Relaxed structures from a DFT study of an adlayer of atomic I on Al/Ru-terminated RuAl(110)

They can include metastable forms and reference structures, such as a clean host or a free molecule. Learned potentials proposed many of the starting structures, and made any amorphous part.

A slab (Al32IRu32), relaxed in rev-vdW-DF2 with the first 32 atoms held:
65
Lattice="10.3674 0 0 -3.4558 9.7744 0 0 0 22.5" pbc="T T F"
Ru 0.864 1.222 6
Al 3.456 1.222 6
Ru 6.048 1.222 6
Al 8.639 1.222 6
Al 0 3.665 6
Ru 2.592 3.665 6
Al 5.184 3.665 6
Ru 7.776 3.665 6
Ru -0.864 6.109 6
Al 1.728 6.109 6
Ru 4.32 6.109 6
Al 6.912 6.109 6
Al -1.728 8.553 6
Ru 0.864 8.553 6
Al 3.456 8.553 6
Ru 6.048 8.553 6
Al 0 0 8.116
Ru 2.592 0 8.116
Al 5.184 0 8.116
Ru 7.776 0 8.116
Ru -0.864 2.444 8.116
Al 1.728 2.444 8.116
Ru 4.32 2.444 8.116
Al 6.912 2.444 8.116
Al -1.728 4.887 8.116
Ru 0.864 4.887 8.116
Al 3.456 4.887 8.116
Ru 6.048 4.887 8.116
Ru -2.592 7.331 8.116
Al 0 7.331 8.116
Ru 2.592 7.331 8.116
Al 5.184 7.331 8.116
Ru 0.868 1.212 10.208
Ru 6.043 1.231 10.208
Al 8.639 1.222 10.211
Al 0.001 3.665 10.204
Ru 2.602 3.665 10.208
Al 5.179 3.659 10.207
Ru 7.774 3.669 10.212
Ru -0.868 6.11 10.212
Al 1.728 6.109 10.211
Ru 4.324 6.108 10.212
Al 6.912 6.109 10.214
Ru 6.05 8.549 10.212
Al -1.723 8.559 10.207
Ru 0.853 8.553 10.208
Al 3.455 8.553 10.204
Al 3.456 1.222 10.282
Al 10.355 0.018 12.343
Al 6.924 2.426 12.343
Ru -0.863 2.456 12.296
Al 1.709 2.457 12.287
Ru 0.853 4.882 12.296
Al 3.435 4.893 12.343
Ru 6.029 4.86 12.293
Al 8.616 4.904 12.341
Al 0.021 7.325 12.343
Ru 2.603 7.336 12.296
Al 5.207 7.314 12.341
Ru -2.573 7.358 12.293
Al 1.747 9.761 12.287
Ru 4.319 9.762 12.296
Ru 4.334 2.463 12.417
Ru -0.878 9.755 12.417
I 3.457 1.221 14.664

A slab (Al32I2Ru32), relaxed in rev-vdW-DF2 with the first 32 atoms held:
66
Lattice="10.3674 0 0 -3.4558 9.7744 0 0 0 22.5" pbc="T T F"
Ru 0.864 1.222 6
Al 3.456 1.222 6
Ru 6.048 1.222 6
Al 8.639 1.222 6
Al 0 3.665 6
Ru 2.592 3.665 6
Al 5.184 3.665 6
Ru 7.776 3.665 6
Ru -0.864 6.109 6
Al 1.728 6.109 6
Ru 4.32 6.109 6
Al 6.912 6.109 6
Al -1.728 8.553 6
Ru 0.864 8.553 6
Al 3.456 8.553 6
Ru 6.048 8.553 6
Al 0 0 8.116
Ru 2.592 0 8.116
Al 5.184 0 8.116
Ru 7.776 0 8.116
Ru -0.864 2.444 8.116
Al 1.728 2.444 8.116
Ru 4.32 2.444 8.116
Al 6.912 2.444 8.116
Al -1.728 4.887 8.116
Ru 0.864 4.887 8.116
Al 3.456 4.887 8.116
Ru 6.048 4.887 8.116
Ru -2.592 7.331 8.116
Al 0 7.331 8.116
Ru 2.592 7.331 8.116
Al 5.184 7.331 8.116
Ru 0.862 1.22 10.213
Al 3.46 1.225 10.208
Ru 6.04 1.224 10.207
Al 8.638 1.222 10.208
Al 0.002 3.671 10.207
Ru 2.585 3.656 10.204
Ru 7.772 3.671 10.208
Ru -0.86 6.103 10.207
Ru 4.326 6.119 10.204
Al 6.91 6.104 10.208
Al 3.452 8.55 10.209
Al -1.727 8.552 10.208
Ru 0.871 8.551 10.208
Ru 6.05 8.555 10.214
Al 5.185 3.664 10.272
Al 1.726 6.11 10.272
Al 3.456 4.887 12.221
Al 0.001 0.001 12.339
Ru 2.602 0.016 12.291
Al 5.185 -0.001 12.341
Al 6.946 2.42 12.281
Ru -0.852 2.459 12.29
Al -1.729 4.888 12.341
Ru 7.763 7.318 12.29
Al -0.035 7.355 12.282
Ru 4.312 9.759 12.291
Al 1.733 2.449 12.352
Ru 4.312 2.433 12.413
Ru 0.856 4.875 12.414
Ru 6.055 4.898 12.414
Ru 2.599 7.341 12.413
Al 5.178 7.325 12.352
I 5.085 3.735 14.645
I 1.826 6.039 14.645

A slab (Al32I2Ru32), relaxed in rev-vdW-DF2 with the first 32 atoms held:
66
Lattice="10.3674 0 0 -3.4558 9.7744 0 0 0 22.5" pbc="T T F"
Ru 0.864 1.222 6
Al 3.456 1.222 6
Ru 6.048 1.222 6
Al 8.639 1.222 6
Al 0 3.665 6
Ru 2.592 3.665 6
Al 5.184 3.665 6
Ru 7.776 3.665 6
Ru -0.864 6.109 6
Al 1.728 6.109 6
Ru 4.32 6.109 6
Al 6.912 6.109 6
Al -1.728 8.553 6
Ru 0.864 8.553 6
Al 3.456 8.553 6
Ru 6.048 8.553 6
Al 0 0 8.116
Ru 2.592 0 8.116
Al 5.184 0 8.116
Ru 7.776 0 8.116
Ru -0.864 2.444 8.116
Al 1.728 2.444 8.116
Ru 4.32 2.444 8.116
Al 6.912 2.444 8.116
Al -1.728 4.887 8.116
Ru 0.864 4.887 8.116
Al 3.456 4.887 8.116
Ru 6.048 4.887 8.116
Ru -2.592 7.331 8.116
Al 0 7.331 8.116
Ru 2.592 7.331 8.116
Al 5.184 7.331 8.116
Ru 0.864 1.221 10.204
Ru 6.048 1.222 10.204
Al -0.005 3.657 10.198
Ru 2.599 3.667 10.209
Al 5.179 3.657 10.197
Ru 7.783 3.668 10.209
Ru -0.862 6.109 10.218
Al 1.729 6.11 10.211
Ru 4.32 6.109 10.218
Al 6.912 6.11 10.211
Al -1.725 8.559 10.198
Ru 0.856 8.552 10.209
Al 3.459 8.559 10.197
Ru 6.039 8.55 10.209
Al 3.456 1.223 10.277
Al 8.64 1.222 10.277
Al 1.709 2.446 12.291
Al 6.893 2.445 12.291
Ru 0.829 4.864 12.283
Ru 6.013 4.864 12.283
Ru -2.557 7.355 12.284
Ru 2.628 7.354 12.284
Al -3.439 9.772 12.291
Al 1.745 9.772 12.291
Ru -0.854 2.471 12.404
Ru 4.33 2.47 12.404
Al 3.411 4.9 12.352
Al 8.595 4.9 12.352
Al 0.046 7.318 12.352
Al 5.23 7.318 12.352
Ru -0.875 9.747 12.403
Ru 4.31 9.747 12.403
I 3.455 1.222 14.65
I 8.636 1.223 14.651

A slab (Al32I2Ru32), relaxed in rev-vdW-DF2 with the first 32 atoms held:
66
Lattice="10.3674 0 0 -3.4558 9.7744 0 0 0 22.5" pbc="T T F"
Ru 0.864 1.222 6
Al 3.456 1.222 6
Ru 6.048 1.222 6
Al 8.639 1.222 6
Al 0 3.665 6
Ru 2.592 3.665 6
Al 5.184 3.665 6
Ru 7.776 3.665 6
Ru -0.864 6.109 6
Al 1.728 6.109 6
Ru 4.32 6.109 6
Al 6.912 6.109 6
Al -1.728 8.553 6
Ru 0.864 8.553 6
Al 3.456 8.553 6
Ru 6.048 8.553 6
Al 0 0 8.116
Ru 2.592 0 8.116
Al 5.184 0 8.116
Ru 7.776 0 8.116
Ru -0.864 2.444 8.116
Al 1.728 2.444 8.116
Ru 4.32 2.444 8.116
Al 6.912 2.444 8.116
Al -1.728 4.887 8.116
Ru 0.864 4.887 8.116
Al 3.456 4.887 8.116
Ru 6.048 4.887 8.116
Ru -2.592 7.331 8.116
Al 0 7.331 8.116
Ru 2.592 7.331 8.116
Al 5.184 7.331 8.116
Ru 0.871 1.224 10.209
Al 3.451 1.215 10.197
Ru 6.054 1.224 10.21
Al 8.635 1.215 10.197
Al 0 3.666 10.211
Ru 2.592 3.665 10.217
Al 5.184 3.665 10.211
Ru 7.776 3.665 10.218
Ru -0.871 6.107 10.21
Al 1.732 6.116 10.197
Ru 4.313 6.107 10.209
Al 6.916 6.116 10.197
Ru 0.864 8.553 10.204
Ru 6.048 8.553 10.204
Al -1.728 8.553 10.277
Al 3.456 8.552 10.277
Al 5.166 0.001 12.292
Al 10.35 0.002 12.29
Ru 4.283 2.419 12.283
Ru 9.467 2.419 12.284
Ru 0.9 4.911 12.284
Ru 6.083 4.911 12.284
Al 0.018 7.33 12.292
Al 5.202 7.329 12.291
Ru 2.602 0.028 12.404
Ru 7.786 0.027 12.404
Al 1.682 2.457 12.351
Al 6.865 2.457 12.352
Al -1.682 4.874 12.352
Al 3.502 4.874 12.351
Ru 2.582 7.303 12.404
Ru 7.765 7.304 12.404
I -1.724 8.55 14.651
I 3.452 8.556 14.651

A slab (Al32I3Ru32), relaxed in rev-vdW-DF2 with the first 32 atoms held:
67
Lattice="10.3674 0 0 -3.4558 9.7744 0 0 0 22.5" pbc="T T F"
Ru 0.864 1.222 6
Al 3.456 1.222 6
Ru 6.048 1.222 6
Al 8.639 1.222 6
Al 0 3.665 6
Ru 2.592 3.665 6
Al 5.184 3.665 6
Ru 7.776 3.665 6
Ru -0.864 6.109 6
Al 1.728 6.109 6
Ru 4.32 6.109 6
Al 6.912 6.109 6
Al -1.728 8.553 6
Ru 0.864 8.553 6
Al 3.456 8.553 6
Ru 6.048 8.553 6
Al 0 0 8.116
Ru 2.592 0 8.116
Al 5.184 0 8.116
Ru 7.776 0 8.116
Ru -0.864 2.444 8.116
Al 1.728 2.444 8.116
Ru 4.32 2.444 8.116
Al 6.912 2.444 8.116
Al -1.728 4.887 8.116
Ru 0.864 4.887 8.116
Al 3.456 4.887 8.116
Ru 6.048 4.887 8.116
Ru -2.592 7.331 8.116
Al 0 7.331 8.116
Ru 2.592 7.331 8.116
Al 5.184 7.331 8.116
Ru 0.86 1.224 10.206
Ru 6.05 1.22 10.206
Al 0 3.666 10.187
Ru 2.589 3.669 10.206
Al 5.179 3.659 10.19
Ru 7.785 3.664 10.213
Ru -0.86 6.101 10.213
Ru 4.316 6.117 10.212
Al 6.912 6.109 10.211
Al -1.724 8.559 10.19
Ru 0.867 8.55 10.206
Al 3.456 8.552 10.185
Ru 6.038 8.553 10.212
Al 3.455 1.222 10.273
Al 8.639 1.221 10.274
Al 1.728 6.11 10.274
Al 0.013 0.004 12.286
Al 1.721 2.448 12.289
Al 6.896 2.438 12.287
Al 3.457 4.873 12.286
Ru 6.026 4.856 12.281
Al 0 7.348 12.286
Al 5.23 7.298 12.349
Ru -2.57 7.362 12.281
Al 1.73 9.773 12.29
Ru -0.846 2.49 12.393
Ru 4.335 2.467 12.397
Ru 0.826 4.855 12.393
Al 8.596 4.918 12.352
Ru 2.633 7.368 12.396
Ru 4.298 9.723 12.396
Ru -0.881 9.752 12.397
I 3.436 1.236 14.646
I 8.647 1.216 14.614
I 1.737 6.103 14.614

A slab (Al32I3Ru32), relaxed in rev-vdW-DF2 with the first 32 atoms held:
67
Lattice="10.3674 0 0 -3.4558 9.7744 0 0 0 22.5" pbc="T T F"
Ru 0.864 1.222 6
Al 3.456 1.222 6
Ru 6.048 1.222 6
Al 8.639 1.222 6
Al 0 3.665 6
Ru 2.592 3.665 6
Al 5.184 3.665 6
Ru 7.776 3.665 6
Ru -0.864 6.109 6
Al 1.728 6.109 6
Ru 4.32 6.109 6
Al 6.912 6.109 6
Al -1.728 8.553 6
Ru 0.864 8.553 6
Al 3.456 8.553 6
Ru 6.048 8.553 6
Al 0 0 8.116
Ru 2.592 0 8.116
Al 5.184 0 8.116
Ru 7.776 0 8.116
Ru -0.864 2.444 8.116
Al 1.728 2.444 8.116
Ru 4.32 2.444 8.116
Al 6.912 2.444 8.116
Al -1.728 4.887 8.116
Ru 0.864 4.887 8.116
Al 3.456 4.887 8.116
Ru 6.048 4.887 8.116
Ru -2.592 7.331 8.116
Al 0 7.331 8.116
Ru 2.592 7.331 8.116
Al 5.184 7.331 8.116
Ru 0.873 1.219 10.21
Al 3.456 1.222 10.206
Ru 6.04 1.225 10.21
Al 8.64 1.221 10.202
Al 0.002 3.669 10.206
Ru 2.589 3.657 10.203
Ru 7.77 3.672 10.21
Ru -0.872 6.103 10.203
Ru 4.327 6.115 10.203
Al 6.911 6.109 10.205
Al 3.453 8.549 10.206
Ru 6.053 8.545 10.21
Ru 0.866 8.562 10.203
Al 5.186 3.664 10.266
Al 1.728 6.109 10.259
Al -1.731 8.554 10.266
Al 3.453 4.89 12.219
Al 0.001 7.329 12.217
Al 10.332 0.024 12.281
Al 6.947 2.419 12.281
Ru -0.85 2.462 12.288
Al 1.73 2.451 12.347
Al -1.721 4.889 12.345
Al 5.176 7.328 12.346
Al 1.726 9.769 12.345
Ru 4.306 9.756 12.287
Ru 2.599 0.014 12.396
Ru 4.312 2.431 12.397
Ru 0.858 4.879 12.406
Ru 6.059 4.901 12.398
Ru 2.597 7.341 12.406
Ru 7.764 7.316 12.398
I 5.06 3.755 14.627
I 1.726 6.111 14.635
I -1.608 8.467 14.627

A slab (Al32I3Ru32), relaxed in rev-vdW-DF2 with the first 32 atoms held:
67
Lattice="10.3674 0 0 -3.4558 9.7744 0 0 0 22.5" pbc="T T F"
Ru 0.864 1.222 6
Al 3.456 1.222 6
Ru 6.048 1.222 6
Al 8.639 1.222 6
Al 0 3.665 6
Ru 2.592 3.665 6
Al 5.184 3.665 6
Ru 7.776 3.665 6
Ru -0.864 6.109 6
Al 1.728 6.109 6
Ru 4.32 6.109 6
Al 6.912 6.109 6
Al -1.728 8.553 6
Ru 0.864 8.553 6
Al 3.456 8.553 6
Ru 6.048 8.553 6
Al 0 0 8.116
Ru 2.592 0 8.116
Al 5.184 0 8.116
Ru 7.776 0 8.116
Ru -0.864 2.444 8.116
Al 1.728 2.444 8.116
Ru 4.32 2.444 8.116
Al 6.912 2.444 8.116
Al -1.728 4.887 8.116
Ru 0.864 4.887 8.116
Al 3.456 4.887 8.116
Ru 6.048 4.887 8.116
Ru -2.592 7.331 8.116
Al 0 7.331 8.116
Ru 2.592 7.331 8.116
Al 5.184 7.331 8.116
Ru 0.873 1.221 10.213
Al 3.455 1.222 10.186
Ru 6.045 1.224 10.205
Al 8.635 1.216 10.191
Al 0 3.666 10.211
Ru 2.596 3.657 10.213
Ru 7.772 3.674 10.213
Ru -0.873 6.11 10.213
Al 1.732 6.115 10.191
Ru 4.323 6.106 10.206
Al 6.912 6.109 10.185
Ru 0.861 8.554 10.205
Ru 6.051 8.551 10.206
Al 5.184 3.666 10.274
Al -1.728 8.553 10.274
Al 3.456 8.553 10.273
Al 5.179 0.004 12.288
Al 6.913 2.428 12.286
Ru 9.482 2.413 12.282
Al 1.684 2.475 12.35
Al -1.683 4.855 12.35
Ru 0.886 4.918 12.282
Al 3.455 4.904 12.286
Al 0.015 7.335 12.286
Al 5.188 7.328 12.289
Al 6.896 9.769 12.286
Ru 2.611 0.048 12.394
Ru 7.79 0.022 12.398
Ru 4.281 2.409 12.394
Ru 6.088 4.922 12.395
Ru 2.576 7.309 12.398
Ru 7.756 7.281 12.395
I 5.182 3.667 14.614
I -1.73 8.553 14.614
I 3.458 8.551 14.647

A slab (Al32I3Ru32), relaxed in rev-vdW-DF2 with the first 32 atoms held:
67
Lattice="10.3674 0 0 -3.4558 9.7744 0 0 0 22.5" pbc="T T F"
Ru 0.864 1.222 6
Al 3.456 1.222 6
Ru 6.048 1.222 6
Al 8.639 1.222 6
Al 0 3.665 6
Ru 2.592 3.665 6
Al 5.184 3.665 6
Ru 7.776 3.665 6
Ru -0.864 6.109 6
Al 1.728 6.109 6
Ru 4.32 6.109 6
Al 6.912 6.109 6
Al -1.728 8.553 6
Ru 0.864 8.553 6
Al 3.456 8.553 6
Ru 6.048 8.553 6
Al 0 0 8.116
Ru 2.592 0 8.116
Al 5.184 0 8.116
Ru 7.776 0 8.116
Ru -0.864 2.444 8.116
Al 1.728 2.444 8.116
Ru 4.32 2.444 8.116
Al 6.912 2.444 8.116
Al -1.728 4.887 8.116
Ru 0.864 4.887 8.116
Al 3.456 4.887 8.116
Ru 6.048 4.887 8.116
Ru -2.592 7.331 8.116
Al 0 7.331 8.116
Ru 2.592 7.331 8.116
Al 5.184 7.331 8.116
Ru 0.862 1.226 10.205
Al 3.452 1.216 10.192
Ru 6.057 1.22 10.212
Al 8.639 1.221 10.186
Ru 2.588 3.674 10.213
Al 5.184 3.665 10.213
Ru 7.78 3.657 10.214
Ru -0.862 6.107 10.205
Al 1.727 6.11 10.184
Ru 4.31 6.109 10.212
Al 6.915 6.116 10.192
Ru 0.866 8.552 10.205
Ru 6.044 8.554 10.206
Al 0 3.667 10.274
Al -1.73 8.554 10.275
Al 3.455 8.551 10.274
Al 10.363 0.005 12.287
Al 1.729 2.428 12.286
Ru 4.298 2.412 12.284
Al -1.728 4.905 12.287
Ru 6.071 4.917 12.284
Al 0 7.329 12.288
Al 5.196 7.333 12.285
Al 1.712 9.77 12.286
Ru 2.607 0.025 12.398
Ru 7.792 0.044 12.395
Ru 9.466 2.412 12.394
Al 6.867 2.473 12.351
Ru 0.905 4.927 12.396
Al 3.503 4.855 12.351
Ru 2.568 7.278 12.396
Ru 7.758 7.308 12.398
I 0.002 3.667 14.612
I -1.722 8.549 14.646
I 3.45 8.552 14.614

A slab (Al32I4Ru32), relaxed in rev-vdW-DF2 with the first 32 atoms held:
68
Lattice="10.3674 0 0 -3.4558 9.7744 0 0 0 22.5" pbc="T T F"
Ru 0.864 1.222 6
Al 3.456 1.222 6
Ru 6.048 1.222 6
Al 8.639 1.222 6
Al 0 3.665 6
Ru 2.592 3.665 6
Al 5.184 3.665 6
Ru 7.776 3.665 6
Ru -0.864 6.109 6
Al 1.728 6.109 6
Ru 4.32 6.109 6
Al 6.912 6.109 6
Al -1.728 8.553 6
Ru 0.864 8.553 6
Al 3.456 8.553 6
Ru 6.048 8.553 6
Al 0 0 8.116
Ru 2.592 0 8.116
Al 5.184 0 8.116
Ru 7.776 0 8.116
Ru -0.864 2.444 8.116
Al 1.728 2.444 8.116
Ru 4.32 2.444 8.116
Al 6.912 2.444 8.116
Al -1.728 4.887 8.116
Ru 0.864 4.887 8.116
Al 3.456 4.887 8.116
Ru 6.048 4.887 8.116
Ru -2.592 7.331 8.116
Al 0 7.331 8.116
Ru 2.592 7.331 8.116
Al 5.184 7.331 8.116
Ru 0.864 1.222 10.207
Al 3.456 1.221 10.19
Ru 6.047 1.222 10.207
Al 8.64 1.222 10.19
Ru 2.592 3.665 10.207
Ru 7.775 3.666 10.207
Ru -0.864 6.109 10.207
Al 1.728 6.109 10.19
Ru 4.32 6.109 10.207
Al 6.912 6.109 10.19
Ru 0.864 8.553 10.207
Ru 6.047 8.553 10.207
Al -0.001 3.666 10.268
Al 5.183 3.666 10.269
Al -1.729 8.553 10.268
Al 3.455 8.553 10.268
Al 5.166 0.013 12.287
Al 10.349 0.013 12.287
Al 1.746 2.431 12.289
Al 6.93 2.431 12.288
Al 3.438 4.9 12.287
Al 8.621 4.899 12.287
Al 0.017 7.319 12.288
Al 5.201 7.318 12.289
Ru 2.604 0.019 12.383
Ru 7.787 0.019 12.383
Ru 4.307 2.425 12.383
Ru 9.49 2.426 12.383
Ru 0.876 4.906 12.383
Ru 6.06 4.905 12.383
Ru 2.578 7.313 12.382
Ru 7.762 7.313 12.383
I 0.005 3.662 14.623
I 5.181 3.666 14.622
I 3.46 8.549 14.623
I -1.726 8.551 14.623

A slab (Al32I4Ru32), relaxed in rev-vdW-DF2 with the first 32 atoms held:
68
Lattice="10.3674 0 0 -3.4558 9.7744 0 0 0 22.5" pbc="T T F"
Ru 0.864 1.222 6
Al 3.456 1.222 6
Ru 6.048 1.222 6
Al 8.639 1.222 6
Al 0 3.665 6
Ru 2.592 3.665 6
Al 5.184 3.665 6
Ru 7.776 3.665 6
Ru -0.864 6.109 6
Al 1.728 6.109 6
Ru 4.32 6.109 6
Al 6.912 6.109 6
Al -1.728 8.553 6
Ru 0.864 8.553 6
Al 3.456 8.553 6
Ru 6.048 8.553 6
Al 0 0 8.116
Ru 2.592 0 8.116
Al 5.184 0 8.116
Ru 7.776 0 8.116
Ru -0.864 2.444 8.116
Al 1.728 2.444 8.116
Ru 4.32 2.444 8.116
Al 6.912 2.444 8.116
Al -1.728 4.887 8.116
Ru 0.864 4.887 8.116
Al 3.456 4.887 8.116
Ru 6.048 4.887 8.116
Ru -2.592 7.331 8.116
Al 0 7.331 8.116
Ru 2.592 7.331 8.116
Al 5.184 7.331 8.116
Ru 0.869 1.229 10.205
Al 3.456 1.222 10.209
Ru 6.042 1.215 10.205
Al 0 3.665 10.21
Ru 2.587 3.658 10.205
Ru 7.781 3.673 10.205
Ru -0.869 6.101 10.205
Ru 4.325 6.117 10.205
Al 6.912 6.109 10.208
Ru 6.042 8.545 10.205
Ru 0.869 8.56 10.205
Al 3.456 8.553 10.21
Al 8.639 1.222 10.254
Al 5.184 3.666 10.255
Al 1.728 6.109 10.254
Al -1.728 8.552 10.255
Al 6.911 2.444 12.218
Al 3.456 4.888 12.218
Al -0.001 7.331 12.217
Al -3.456 9.773 12.218
Al 5.183 0 12.348
Al 1.728 2.444 12.348
Al -1.726 4.886 12.348
Al 5.182 7.332 12.348
Ru 2.596 0.006 12.392
Ru -0.86 2.448 12.392
Ru 4.315 2.438 12.392
Ru 0.861 4.882 12.392
Ru 6.053 4.896 12.393
Ru 2.595 7.337 12.392
Ru 7.77 7.322 12.393
Ru 4.315 9.769 12.392
I 8.64 1.222 14.633
I 5.184 3.666 14.631
I 1.728 6.109 14.633
I -1.728 8.551 14.631

A slab (Al32I4Ru32), relaxed in rev-vdW-DF2 with the first 32 atoms held:
68
Lattice="10.3674 0 0 -3.4558 9.7744 0 0 0 22.5" pbc="T T F"
Ru 0.864 1.222 6
Al 3.456 1.222 6
Ru 6.048 1.222 6
Al 8.639 1.222 6
Al 0 3.665 6
Ru 2.592 3.665 6
Al 5.184 3.665 6
Ru 7.776 3.665 6
Ru -0.864 6.109 6
Al 1.728 6.109 6
Ru 4.32 6.109 6
Al 6.912 6.109 6
Al -1.728 8.553 6
Ru 0.864 8.553 6
Al 3.456 8.553 6
Ru 6.048 8.553 6
Al 0 0 8.116
Ru 2.592 0 8.116
Al 5.184 0 8.116
Ru 7.776 0 8.116
Ru -0.864 2.444 8.116
Al 1.728 2.444 8.116
Ru 4.32 2.444 8.116
Al 6.912 2.444 8.116
Al -1.728 4.887 8.116
Ru 0.864 4.887 8.116
Al 3.456 4.887 8.116
Ru 6.048 4.887 8.116
Ru -2.592 7.331 8.116
Al 0 7.331 8.116
Ru 2.592 7.331 8.116
Al 5.184 7.331 8.116
Ru 0.863 1.222 10.207
Ru 6.046 1.222 10.207
Al -0.001 3.666 10.191
Ru 2.591 3.666 10.207
Al 5.183 3.666 10.191
Ru 7.775 3.666 10.207
Ru -0.865 6.11 10.207
Ru 4.319 6.11 10.207
Al -1.729 8.553 10.191
Ru 0.863 8.553 10.207
Al 3.455 8.553 10.191
Ru 6.047 8.553 10.207
Al 3.454 1.222 10.267
Al 8.638 1.223 10.267
Al 1.727 6.11 10.267
Al 6.91 6.11 10.267
Al 1.709 2.457 12.287
Al 6.892 2.458 12.287
Al -1.713 4.877 12.287
Al 3.471 4.876 12.287
Al -0.019 7.344 12.288
Al 5.165 7.345 12.287
Al -3.441 9.764 12.287
Al 1.743 9.764 12.287
Ru -0.853 2.463 12.385
Ru 4.33 2.462 12.385
Ru 0.849 4.87 12.385
Ru 6.033 4.872 12.385
Ru -2.581 7.351 12.385
Ru 2.603 7.35 12.385
Ru -0.879 9.757 12.385
Ru 4.305 9.758 12.385
I 3.453 1.223 14.623
I 8.636 1.225 14.623
I 1.725 6.111 14.622
I 6.909 6.111 14.623

A slab (Al32I4Ru32), relaxed in rev-vdW-DF2 with the first 32 atoms held:
68
Lattice="10.3674 0 0 -3.4558 9.7744 0 0 0 22.5" pbc="T T F"
Ru 0.864 1.222 6
Al 3.456 1.222 6
Ru 6.048 1.222 6
Al 8.639 1.222 6
Al 0 3.665 6
Ru 2.592 3.665 6
Al 5.184 3.665 6
Ru 7.776 3.665 6
Ru -0.864 6.109 6
Al 1.728 6.109 6
Ru 4.32 6.109 6
Al 6.912 6.109 6
Al -1.728 8.553 6
Ru 0.864 8.553 6
Al 3.456 8.553 6
Ru 6.048 8.553 6
Al 0 0 8.116
Ru 2.592 0 8.116
Al 5.184 0 8.116
Ru 7.776 0 8.116
Ru -0.864 2.444 8.116
Al 1.728 2.444 8.116
Ru 4.32 2.444 8.116
Al 6.912 2.444 8.116
Al -1.728 4.887 8.116
Ru 0.864 4.887 8.116
Al 3.456 4.887 8.116
Ru 6.048 4.887 8.116
Ru -2.592 7.331 8.116
Al 0 7.331 8.116
Ru 2.592 7.331 8.116
Al 5.184 7.331 8.116
Ru 0.864 1.222 10.207
Al 3.456 1.222 10.19
Ru 6.048 1.222 10.207
Al 8.639 1.222 10.19
Ru 2.592 3.666 10.207
Ru 7.775 3.666 10.207
Ru -0.864 6.109 10.207
Al 1.728 6.109 10.19
Ru 4.32 6.109 10.207
Al 6.911 6.109 10.19
Ru 0.864 8.553 10.207
Ru 6.047 8.553 10.207
Al 0 3.666 10.268
Al 5.183 3.666 10.267
Al -1.728 8.553 10.267
Al 3.456 8.553 10.268
Al 5.166 0.013 12.287
Al 10.35 0.013 12.287
Al 1.745 2.432 12.288
Al 6.929 2.431 12.287
Al 3.438 4.9 12.287
Al 8.622 4.9 12.287
Al 0.017 7.319 12.287
Al 5.201 7.319 12.288
Ru 2.605 0.019 12.383
Ru 7.788 0.019 12.383
Ru 4.306 2.425 12.383
Ru 9.49 2.425 12.383
Ru 0.877 4.906 12.383
Ru 6.06 4.906 12.383
Ru 2.578 7.312 12.383
Ru 7.762 7.313 12.383
I 0 3.665 14.623
I 5.184 3.665 14.623
I -1.728 8.553 14.623
I 3.455 8.553 14.623

A slab (Al32I5Ru32), relaxed in rev-vdW-DF2 with the first 32 atoms held:
69
Lattice="10.3674 0 0 -3.4558 9.7744 0 0 0 22.5" pbc="T T F"
Ru 0.864 1.222 6
Al 3.456 1.222 6
Ru 6.048 1.222 6
Al 8.639 1.222 6
Al 0 3.665 6
Ru 2.592 3.665 6
Al 5.184 3.665 6
Ru 7.776 3.665 6
Ru -0.864 6.109 6
Al 1.728 6.109 6
Ru 4.32 6.109 6
Al 6.912 6.109 6
Al -1.728 8.553 6
Ru 0.864 8.553 6
Al 3.456 8.553 6
Ru 6.048 8.553 6
Al 0 0 8.116
Ru 2.592 0 8.116
Al 5.184 0 8.116
Ru 7.776 0 8.116
Ru -0.864 2.444 8.116
Al 1.728 2.444 8.116
Ru 4.32 2.444 8.116
Al 6.912 2.444 8.116
Al -1.728 4.887 8.116
Ru 0.864 4.887 8.116
Al 3.456 4.887 8.116
Ru 6.048 4.887 8.116
Ru -2.592 7.331 8.116
Al 0 7.331 8.116
Ru 2.592 7.331 8.116
Al 5.184 7.331 8.116
Ru 0.872 1.216 10.23
Ru 6.038 1.23 10.214
Al 8.639 1.224 10.209
Al 5.172 3.648 10.25
Ru 2.6 3.66 10.23
Ru 7.773 3.659 10.196
Ru -0.858 6.114 10.196
Al 1.725 6.109 10.209
Ru 4.315 6.105 10.191
Al 6.917 6.105 10.187
Al -1.715 8.569 10.25
Ru 0.853 8.559 10.214
Al 3.456 8.553 10.248
Ru 6.05 8.558 10.191
Al 3.452 1.224 10.268
Al -0.003 3.668 10.258
Al 5.185 -0.001 12.228
Al 5.232 7.296 12.244
Al 10.308 0.042 12.297
Al 1.746 2.431 12.276
Al 6.949 2.409 12.293
Al 3.397 4.929 12.297
Ru 6.059 4.859 12.292
Al 8.608 4.91 12.264
Ru -2.562 7.33 12.292
Al 0.044 7.307 12.293
Ru -0.869 2.462 12.378
Ru 0.844 4.886 12.378
Ru 2.599 7.347 12.363
Ru 4.306 9.762 12.363
Ru 4.327 2.455 12.644
Ru -0.873 9.764 12.644
I 0.149 3.56 14.648
I 3.647 8.417 14.622
I 5.066 4.271 14.668
I -2.337 8.462 14.668
I 3.873 0.927 14.787
